Computed values

Q: What does r2SCAN+rVV10 give for the Ce (111)/YF$_{3}$ (111) interface (remark: this method failed a lab check: a work of adhesion's change between two substrates)?
A: The work of separation is 0.990 J/m², the work of adhesion (at most twice the metal's surface energy) is 0.988 J/m² and the contact angle is 108 degrees.

Q: What does r2SCAN+rVV10 give for Fd-3m NdMg2(100) on F-43m BP(100), fit 4?
A: The shortest distance across is 2.31 Å and the interface dipole is -2.02 eV.

Task: estimate the r2SCAN+rVV10 with HSE06 band edges result for the F-43m ZnTe (111)A/R-3 Zn$_{2}$SiO$_{4}$ (21-31) heterojunction, lattice match 2.
Answer: valence offset (film less substrate) 2.85 eV and conduction offset (film less substrate) 0.0309 eV

Task: estimate the r²SCAN result for a Mo electrode on HfSiO$_{4}$ (remark: a learned potential made the glass).
Answer: work function of the parted electrode 3.94 eV and unrelaxed work of separation 1.59 J/m²